Calculated properties

Au1 Ni2 Sn4 [R$\bar{3}$m, rhombohedral] (at 2.5 GPa) was studied in PBEsol+DMFT, where its computed energy band gap equals 0.00 eV.

Within HSE06+D3, C$_{20}$H$_{16}$Br$_2$ [P$\bar{1}$, triclinic] (-1.5% biaxial strain in the (001) plane) is found to have a computed energy band gap of 4.21 eV.